DFT results

formula & system & functional & d(Zn–C) at the TS (bond cleaved) [Å] & lower bound on the size of the imaginary frequency along the reaction coordinate at the TS [cm-1] \\
\hline
uncovered Ta(110) surface & reaction ZnEt* → Zn* + Et* (further dissociation; following ZnEt2 → ZnEt* + Et*; the grafted Zn is bonded to three Ta of the surface), in-plane supercell area 1.23 nm² & r2SCAN+rVV10 & 2.22 & 63 \\